First-principles data

| Crystal | Symmetry | Case | Functional | Remark | Result |
|---|---|---|---|---|---|
| Ag2Cu3 | R-3m | - | MS-PBEl | doubtful: it includes the strain energy of another functional's geometry | formation energy from the elements 0.11 eV atom⁻¹ |
| Nb₂IrPdSi₂ | Pmc2₁ | - | GGA-PBEsol | - | bulk modulus B 238 GPa |
| L12 TiPd3 | Pm-3m | Fe substituting for Ti, 1 in 8 | HSE12s | - | near-E_F spin polarization -4.04 %; net magnetic moment of the simulation cell (spin only) 4.981 Bohr magnetons; largest local magnetic moment (spin contribution) 4.125 Bohr magnetons |
| (0 0 1)-oriented La₅Ga₂ surface | C2/c | 8.7 Å film | r2SCAN+D3(BJ) | - | work function Φ 2.76 eV |
| LaRhSi | P213 | Sn substituting for Si, 1 in 8 | r2SCAN+SOC | doubtful: it includes the strain energy of another functional's geometry | energy of substitution 0.79 eV |
| Co₃PtPd₂ | C2/m | - | EAM (force field) | - | average volume per atom 13.0 Å³ per atom |
| Nb₇Pt | R3̄m | - | HSE | - | electronic density of states near the Fermi level (within about 0.4 eV) 0.592 states/eV per atom |
| Ba₂MgP₂ | Ibam | neutral Mg vacancy, 30-atom cell | r2SCAN+SOC | - | computed maximum gap around the Fermi energy 1.127 eV; computed energy gap between occupied and unoccupied states 0.000 eV |
| ScCu₄P₂ | P4₂/mnm | neutral Cu-on-Sc antisite, 28-atom cell | GGA-PBEsol | - | electronic density of states near the Fermi level (within about 0.4 eV) 0.268 states/eV per atom |
| ZrTiSb2 | P21 | (001) surface, 11.0 Å film | r2SCAN+SOC | - | specific surface energy 1.40 J/m^2 |
| Ba₃Ru₂BiO₉ | P3̄m1 | substitutional N on the O site (next to 1 Ru), 1 in 18 | HSE | doubtful: the cells may differ in a second way, such as a distortion that only some of them made, so their differences needn't come from the stated change | electronic density of states near the Fermi level (within about 0.4 eV) 0.140 states/eV per atom |
| Sc₂Cd | Fmmm | - | r²SCAN | - | cell length a 4.565 Å; length of lattice vector b 4.566 Å; cell parameter along the c axis 13.23 Å; crystallographic density D_x 4.873 g/cc; mean nearest-neighbour distance 3.112 Å; average distance between Cd and its 12 nearest neighbours 3.151 Å |
| HfCoNi4 | F-43m | Cu substituting for Ni, 1 in 16 | HISS | - | electronic density of states near the Fermi level (within about 0.4 eV) 0.349 states/eV per atom; near-E_F spin polarization -13.87 %; net magnetic moment of the simulation cell (spin only) 11.66 Bohr magnetons; largest local magnetic moment (spin contribution) 1.898 Bohr magnetons |
| Sn₃Ge₈Si₃ | P1 | substitutional Pb on the Si site (next to 4 Ge), 1 in 6 | GGA-PBEsol | - | electronic density of states near the Fermi level (within about 0.4 eV) 0.103 states/eV per atom |
| (101̄0)-oriented MgZrAl surface | P6̄2m | 13.6 Å film | HSE | - | work function Φ 3.94 eV |
| SnSi₈C | P1 | neutral native Sn interstitial, 30-atom cell | HSE | - | computed energy gap between occupied and unoccupied states 0.035 eV |